Simulation summary

Formula & Space group & System & Functional & Ionization potential [eV] \\
\hline
β-barium hexafluorozirconate & - & (110) face, 6.3-Å-thick slab & DFT (PBEsol) & 8.16 \\
AlP (aluminium phosphide) & P4_2/mnm, tetragonal & (001) face, 7.8-Å-thick slab & HISS & 6.53 \\
MnSe2O5 & C2/c & (001) surface, 10.2 Å film & r2SCAN meta-GGA & 5.04 \\
LaBiO3 (lanthanum bismuth oxide) & R-3, rhombohedral & (10-11) face, 10.2-Å-thick slab & HSE06 hybrid DFT & 6.28 \\
Ag2HgSiSeTe3 & Cm, monoclinic & (010) face, 4.4-Å-thick slab & r2SCAN meta-GGA & 5.33 \\
NiTa2O6 (nickel tantalate) & P4_2/mnm, tetragonal & (100) face, 7.1-Å-thick slab & r2SCAN meta-GGA & 7.48 \\
BeZn4Se3Te2 & Imm2 & (100) surface, 6.1 Å film & HSE06 hybrid DFT & 5.79 \\
GaAlBAs3 & Cm, monoclinic & (010) face, 9.4-Å-thick slab & WC & 4.99 \\